When I41/amd TiO₂ (anatase) as a freestanding (112) slab 6 cation layers thick (both in-plane lattice parameters strained by -2%, bare faces) is calculated with HSE06 on r²SCAN+rVV10 geometries (remark: not checked against measurements; these methods wrongly put other TiO2 phases below rutile), the energy relative to the bulk rutile (P42/mnm) phase without strain is 202.5 meV per cation and the energy of the equally strained crystal that it was cut from relative to the bulk rutile (P42/mnm) phase without strain is -72.5 meV per cation.